According to ωB97X-D3(BJ), an intermediate in the gas-phase ligand metathesis W(CH$_{3}$)F$_{5}$ + Al(CH$_{3}$)$_{3}$ → W(CH$_{3}$)$_{2}$F$_{4}$ + Al(CH$_{3}$)$_{2}$F (singlet, with both the old and the new bonds) has a W-F distance (bond that the reaction breaks) of 2.23 Å, a W-F Mayer bond order (bond that the reaction breaks) of 0.30, a Al-C distance (bond that the reaction breaks) of 2.34 Å, a Al-C Mayer bond order (bond that the reaction breaks) of 0.30, a W-C distance (bond that the reaction forms) of 2.23 Å and a W-C Mayer bond order (bond that the reaction forms) of 0.87.
At the ωB97X-D3(BJ) level, the product complex of the vapor-phase ligand redistribution WF$_{6}$ + GeH$_{4}$ → WHF$_{5}$ + GeH$_{3}$F (singlet) shows a W-F distance (bond that the reaction breaks) of 2.28 Å, a W-F Mayer bond order (bond that the reaction breaks) of 0.27, a Ge-H distance (bond that the reaction breaks) of 3.97 Å, a Ge-H Mayer bond order (bond that the reaction breaks) of 0.00, a W-H distance (bond that the reaction forms) of 1.68 Å and a W-H Mayer bond order (bond that the reaction forms) of 0.94.